First-principles data

Task: estimate the PBEsol on HSE06 geometries result for the mean line of the regular P atoms inside the InP in a stack of coherent epitaxial film of In₀.₅Ga₀.₅As on the (001) surface of InP (remark: one small model of the interface; the alloy is an ordered stand-in).
Answer: 1σ site-to-site variation in initial-state ΔBE(P 2p) 0.00 eV